Calculated properties

According to r2SCAN meta-GGA, Pu₃Si₂ (P2₁/c) has a magnetization M of 3.40 μB per atom.